DFT results

## AgAl5 intermetallic (Pmmm, no. 47)
MACE-MPA-0 (machine-learned potential) results
remark: without LO-TO splitting
highest optical phonon frequency at Γ: 254 cm^-1

## scandium gallium zinc oxide ScGaZnO4 (R3m, no. 160), biaxial ε∥ = +1.5%, (0001) plane
DFT (PBEsol) results
remark: without LO-TO splitting
highest optical phonon frequency at Γ: 647 cm^-1

## zinc-blende cadmium selenide (F-43m, no. 216)
r2SCAN meta-GGA results
remark: without LO-TO splitting
highest optical phonon frequency at Γ: 164 cm^-1
lab value: zone-centre TO phonon 169 cm⁻¹ (zincblende, 300 K)

## Zn2GaAl3O8 (R-3m), +1.2% biaxial strain in the (0001) plane
DFT (PBEsol) results
remark: without LO-TO splitting
highest optical phonon frequency at Γ: 716 cm^-1

## lead tin selenide Pb3SnSe4 (Cmmm, no. 65)
r2SCAN meta-GGA results
remark: without LO-TO splitting
highest optical phonon frequency at Γ: 149 cm^-1

## lanthanum silver silicide La2AgSi (Fm-3m, no. 225)
DFT (PBEsol) results
remark: without LO-TO splitting
highest optical phonon frequency at Γ: 189 cm^-1

## ZrRhBi (F-43m), +2% biaxial strain in the (001) plane
DFT (PBEsol) results
remark: without LO-TO splitting
highest optical phonon frequency at Γ: 192 cm^-1

## Ni3In2Ag intermetallic (P6/mmm, no. 191)
MACE-MPA-0 (machine-learned potential) results
remark: without LO-TO splitting
highest optical phonon frequency at Γ: 211 cm^-1